Calculations on the (210) surface of B2 ScIr (Pm-3m) with r²SCAN yield a surface energy per unit area of 2.36 J m-2. Calculations on CaVSiO4 (Pnma) with r²SCAN yield an E<sub>form</sub> of -2.98 eV/atom. Calculations on Tb2S3 (Pnma) with HSE yield a crystal density of 6.35 g/cm3 and an energy relative to competing phases of 16 meV per atom. In experiments on it, the density is 6.35 g/cm³ (type A, calculated (X-ray) density). With a learned potential, on slabs that it relaxed and DFT didn't, we obtain for cadmium(II) sulfide (CdS) (Imm2) a ⟨γ⟩_Wulff (MLIP-relaxed slabs, not DFT-relaxed) of 0.38 J m-2, a Wulff area fraction of the main facet family from slabs relaxed with a machine-learning potential but not with DFT of 55 %, a flatness of the Wulff construction from slabs optimized with a machine-learned interatomic potential and not with DFT of 2.7, an equilibrium morphology elongation (slabs optimised with an ML potential, not with DFT) of 1.03 and a sphericity Ψ of the Wulff construction from slabs optimized with a machine-learned interatomic potential and not with DFT of 0.77. Calculations on carborundum (SiC) (P-6m2) with HSE yield a total magnetic moment per atom of 0.00 Bohr magnetons per atom. With r²SCAN, we obtain for La<sub>2</sub>BeGeO<sub>6</sub> (R-3) a total magnetic moment per atom of 0.00 Bohr magnetons per atom. Calculations on interstitial O in SrNi<sub>4</sub>O<sub>8</sub> (R-3m) with r2SCAN+U yield a single-atom oxygen binding energy in the host of -0.21 eV, a ΔV<sub>rel</sub>(O_i) of 2.5 Å^3, a net spin moment change of the simulation cell after inserting one oxygen atom of 0.00 μB and an unsigned volume change induced by one extra oxygen atom of 2.5 Å^3. Calculations on NH4RbAg2Cd2I8 (P222) with r2SCAN+rVV10 yield a crystal density of 4.72 g/cm3 and an energy of cohesion of 2.63 eV/atom. With r2SCAN+rVV10, we obtain for LaLuS<sub>3</sub> (Pnma) a shear modulus of 36 GPa and a Young modulus of 92 GPa. Calculations on La<sub>2</sub>MgSnO<sub>6</sub> (P2<sub>1</sub>/c) with HSE yield a calculated E<sub>g</sub> of 5.78 eV. With an optimally tuned hybrid (PBE-based), we obtain for KLaCu2Sb2S6 (Pmn21) a tuned percentage of short-range HF exchange of 21.4 % and a spatial spread of the Wannier orbital on which the hybrid functional is tuned of 2.52 Å². Calculations on Ba3Sc2O5F2 (I4/mmm) with r²SCAN yield an incompressibility of 100 GPa. Calculations on the (100) facet of tantalum oxide tribromide (TaOBr<sub>3</sub>) (P4<sub>2</sub>/mnm) with r2SCAN+rVV10 yield a surface energy per unit area of 0.24 J m-2. Calculations on Sc<sub>2</sub>Ti<sub>3</sub>Si<sub>4</sub> (Pnma) with DFT-LDA yield a crystal density of 4.08 g/cm3, an energy relative to competing phases of 5 meV per atom and a total density of states (TDOS) at E<sub>F</sub> of 0.85 per eV per atom. Calculations on the (001) facet of Ti<sub>2</sub>BiN (Pmmn) (sites: 1) with RPA, on RPBE's structures yield an E<sub>ads</sub>(H) from the RPA of 0.56 eV. Calculations on Ba<sub>7</sub>Ru<sub>8</sub>Ga<sub>24</sub> (P4/mmm) with r²SCAN yield a shear modulus of 42 GPa and a Young modulus of 107 GPa. Calculations on Zr<sub>3</sub>Ti<sub>6</sub>SbO<sub>20</sub> (P1) with r²SCAN yield an incompressibility of 174 GPa. With r2SCAN+U+rVV10, we obtain for monoclinic MnH4P2O6 (C2/c, No. 15) a total magnetic moment per atom of 0.00 Bohr magnetons per atom. Calculations on Ca<sub>2</sub>WTeO<sub>8</sub> (P2) with r²SCAN yield an incompressibility of 103 GPa. With r²SCAN, we obtain for a neutral vacancy on the N sublattice in Hf<sub>2</sub>ZrN (P6<sub>3</sub>/mmc) a change in total supercell magnetisation on introducing a vacancy of 0.00 μB. Calculations on Zn<sub>11</sub>InTe<sub>8</sub>Se<sub>4</sub> (P1) with r2SCAN+rVV10 yield an average volume per atom of 26.8 Å^3/atom. Calculations on CsRbBa<sub>3</sub>IrTa<sub>3</sub>O<sub>13</sub> (Cmcm) with r2SCAN+rVV10 yield a crystal density of 8.13 g/cm3, an energy relative to competing phases of 3 meV per atom and an energy of cohesion of 6.44 eV/atom. With r²SCAN, we obtain for Ho<sub>3</sub>Pt<sub>2</sub> (C2/m) (remark: 4f moments left out) a total magnetic moment per atom of 0.06 Bohr magnetons per atom. Calculations on Rb<sub>4</sub>SrO<sub>2</sub>(O<sub>2</sub>) (Cccm) with HSE yield a calculated E<sub>g</sub> of 3.11 eV.